crystal	symmetry	case	theory	remark	result
Co4IrTi	#216	-	r²SCAN	doubtful	calculated band gap E_g 0.00 eV
Cd3BN3	P4/mmm	-	sX-LDA	-	calculated band gap E_g 0.00 eV
PbHfMg2	#123	-	MACE-MPA-0 (machine-learned potential)	-	C44 47.71 GPa; ν_VRH 0.268; longitudinal sound velocity v_l (polycrystalline) 3.647 km/s; shear sound speed (polycrystalline) 2.052 km/s; Debye temperature from elastic wave velocities 242.2 K
Hf3Pb2CaO9	#65	under 1.5 GPa pressure	r²SCAN	doubtful	direction-averaged hole mass m_h (harmonic mean) 1.655 m_0
Ba2Al2O5	P4/mmm	at 20 GPa	HSE	-	average volume per atom 11.8 Å3/atom
Pd2In3	P-3m1	-2.4% biaxial strain in the (0001) plane	DFT-LDA	-	density of states within about 0.2 eV of the Fermi energy 0.280 states/eV per atom
TlY3C	#221	lattice fixed to that of Sc3TlC	r²SCAN	-	calculated band gap E_g 0.00 eV
Be7HgS6Se2	#156	-	PET-OMat-S (machine-learned potential)	-	Voigt–Reuss–Hill shear modulus 50.08 GPa; Young's modulus E in the Hill approximation 124.0 GPa; C11 143.4 GPa; C12 44.48 GPa; C13 38.00 GPa; C33 185.1 GPa
Cu4Si	I4/m	-	HSE12	-	calculated band gap E_g 0.00 eV
C10H12O8	#2	-	mBJ	-	calculated band gap E_g 4.18 eV
cesium hexafluoroiodate(V)	#166	-	r²SCAN	doubtful: two programs disagree under PBEsol	median optical transition energy 8.686 eV
Nb3As2	#83	-	SevenNet-l3i5 (machine-learned potential)	-	C44 68.02 GPa; ν_VRH 0.342; longitudinal sound velocity v_l (polycrystalline) 5.521 km/s; shear sound speed (polycrystalline) 2.704 km/s; Debye temperature from elastic wave velocities 346.7 K
Re3Co	P63/mmc	-	GGA-PBEsol	-	formation energy per atom -0.08 eV atom⁻¹
FeRu2Nb	#123	-	GGA-PBEsol	-	average volume per atom 14.2 Å3/atom
PbCoLa	#129	-	MACE-MPA-0 (machine-learned potential)	-	B_0 54 GPa
ordered AlAs0.8Sb0.2	#82	-	DD-r2SCANH	-	calculated band gap E_g 2.13 eV
Co2TaMg	#225	-	GGA-PBEsol	-	magnetic moment per atom 0.23 Bohr magnetons per atom
Be2Cd3Se2Te3	R3m	-	GGA-PBEsol	-	direction-averaged hole mass m_h (harmonic mean) 0.236 m_0
C2N2Te3	#62	-	r2SCAN+rVV10	-	average volume per atom 25.2 Å3/atom
MoMnS4Cl	#129	-	r2SCANh	-	magnetic moment per atom 0.00 Bohr magnetons per atom
PbPt6Ta	#65	P4/mmm ordered phase	GGA-PBEsol	-	average volume per atom 16.2 Å3/atom
SnMg6O8	#225	under biaxial strain of -1.5% in the (001) plane	LAK	-	conduction-band effective mass 0.36 m_0
Zn4TeSSe2	P1	-	SCAN	doubtful: it includes the strain energy of another functional's geometry	formation energy per atom -0.71 eV atom⁻¹
NiCoSi4	#59	under biaxial strain of +1.5% in the (100) plane	GFN1-xTB (tight binding)	doubtful: it relaxed to a cell whose proportions differ from the given one's by over 8%	E_strain 3.378 meV per atom; average in-plane normal stress (+ tensile, − compressive) 2.067 GPa